Calculated properties

RhSi(201) slab (Pnma), outer planes as cut: Si/Rh/RhSi/RhSi at depths of 0.0/0.3/0.6/1.6 Å, axes: 5.6 × 3.1 × 6.4 Å by RPBE//rev-vdW-DF2 (remark: not checked against measurements) → work function 4.52 eV
CH3I adsorbate on the Co/Si-terminated CoSi2(110) facet by RPBE//rev-vdW-DF2 (remark: the same calculation in rev-vdW-DF2 missed its lab check on binding energies) → adsorption free energy in the harmonic approximation at 200 °C and 10 Pa 0.90 eV, adsorption free energy in the harmonic approximation at 300 °C and 10 Pa 1.12 eV, adsorption free energy in the harmonic approximation at 400 °C and 10 Pa 1.33 eV
bare Cu(111) surface, ordered monolayer of the carboxylic acid C5H10O2 (R-COOH → RCOO* + ½ H2, R = butyl), molecular coverage 5.21 nm⁻², 2 per periodic cell by r2SCAN+rVV10 on rev-vdW-DF2 geometries (remark: not checked against measurements) → reaction energy per molecule relative to the uncoated surface and gas-phase molecules (negative = favorable) -1.07 eV, bare-substrate work function 4.95 eV
the gas-phase reaction AsEt3 + HF → AsEt2F + C2H6 by CCSD(T)//PBE0-D3(BJ) (remark: not checked against measurements; the barrier from the reactants' complex may be much higher) → apparent enthalpy barrier of the single step at 298 K, relative to infinitely separated reactants 214.7 kJ mol⁻¹